Formula	Case	Functional	Remark	Result
pristine (110) facet of Mo	ordered monolayer of the phosphonic acid C8H19O3P (R-PO(OH)2 → RPO3H* + ½ H2, R = octyl), packing density 4.09 molecules/nm², 2 per supercell	rev-vdW-DF2	-	number of gauche bonds in the tails 0 per cell; mean number of bonds to the surface 3.5 per molecule; mean bond length from the molecule's O to the surface's Mo 2.30 Å
(-111) face of bare monoclinic HfO2	ordered monolayer of the phosphonic acid C6H6F9O3P (R-PO(OH)2 → RPO3H* + H*, R = 1H,1H,2H,2H-perfluorohexyl, H* on a surface anion), packing density 3.44 molecules/nm², 3 per supercell	rev-vdW-DF2	-	number of gauche bonds in the tails 0 per cell; mean number of bonds to the surface 2 per molecule; mean bond length from the molecule's O to the surface's Hf 2.20 Å
TiO2 (anatase, (101) surface, no adsorbates)	ordered monolayer of the carboxylic acid C12H24O2 (R-COOH → RCOO* + H*, R = undecyl, H* on a surface anion), packing density 5.17 molecules/nm², 2 per supercell	rev-vdW-DF2	-	number of gauche bonds in the tails 0 per cell; mean number of bonds to the surface 1 per molecule; mean bond length from the molecule's O to the surface's Ti 1.92 Å
pristine (0001) facet of Co	ordered monolayer of the alcohol C8H18O (R-OH → RO* + ½ H2, R = octyl), packing density 5.44 molecules/nm², 2 per supercell	rev-vdW-DF2	-	number of gauche bonds in the tails 0 per cell; mean number of bonds to the surface 3 per molecule; mean bond length from the molecule's O to the surface's Co 2.01 Å
bare Cu(111)	ordered monolayer of the carboxylic acid C12H22O2 (R-COOH → RCOO* + ½ H2, R = undec-10-enyl), 4.55 molecules per nm², 1 per cell	rev-vdW-DF2	-	number of gauche bonds in the tails 0 per cell; mean number of bonds to the surface 2 per molecule; mean bond length from the molecule's O to the surface's Cu 1.99 Å
bare W(110)	ordered monolayer of the thiol C10H5F17S (R-SH → RS* + ½ H2, R = 1H,1H,2H,2H-perfluorodecyl), 3.54 molecules per nm², 1 per cell	rev-vdW-DF2	-	number of gauche bonds in the tails 0 per cell; mean number of bonds to the surface 3 per molecule; mean bond length from the molecule's S to the surface's W 2.47 Å
Si(100)-(2×1), with one H on each dimer atom	ordered monolayer of the alkene C10H20 (Si-H* + R-CH=CH2 → Si-CH2CH2R*, R = octyl), 3.38 molecules per nm², 2 per cell	rev-vdW-DF2	-	number of gauche bonds in the tails 0 per cell; mean number of bonds to the surface 1 per molecule; mean bond length from the molecule's C to the surface's Si 1.92 Å
unfunctionalized TiN(100)	ordered monolayer of the thiol C18H38S (R-SH → RS* + ½ H2, R = octadecyl), packing density 3.74 molecules/nm², 1 per supercell	rev-vdW-DF2	-	number of gauche bonds in the tails 0 per cell; mean number of bonds to the surface 1 per molecule; bond length from the molecule's S to the surface's Ti 2.39 Å
bare Ir(111)	ordered monolayer of the thiol C12H26S (R-SH → RS* + ½ H2, R = dodecyl), 4.49 molecules per nm², 2 per cell	rev-vdW-DF2	-	number of gauche bonds in the tails 0 per cell; mean number of bonds to the surface 2.5 per molecule; mean bond length from the molecule's S to the surface's Ir 2.47 Å
α-quartz SiO2(0001) slab with a geminal hydroxyl coverage of 9.7 OH/nm²	ordered monolayer of the silanetriol C11H26O3Si (O-H* + R-Si(OH)3 → O-Si(OH)2R* + H2O, R = undecyl), packing density 3.25 molecules/nm², 2 per supercell	rev-vdW-DF2	the silanes aren't cross-linked; includes a rearrangement of the surface	number of gauche bonds in the tails 0 per cell; mean number of bonds to the surface 1 per molecule; mean bond length from the molecule's Si to the surface's O 1.67 Å
β-Si3N4(0001) surface with 6.0 OH/nm² and 6.0 NH/nm²	ordered monolayer of the silanetriol C10H7F17O3Si (O-H* + R-Si(OH)3 → O-Si(OH)2R* + H2O, R = 1H,1H,2H,2H-perfluorodecyl), packing density 2 molecules/nm², 1 per supercell	rev-vdW-DF2	the silanes aren't cross-linked	number of gauche bonds in the tails 0 per cell; mean number of bonds to the surface 1 per molecule; bond length from the molecule's Si to the surface's O 1.64 Å
pristine (0001) facet of Ru	ordered monolayer of the phosphonic acid C11H26NO3P (R-PO(OH)2 → RPO3H* + ½ H2, R = 11-aminoundecyl), packing density 3.97 molecules/nm², 1 per supercell	rev-vdW-DF2	-	number of gauche bonds in the tails 0 per cell; mean number of bonds to the surface 3 per molecule; mean bond length from the molecule's O to the surface's Ru 2.25 Å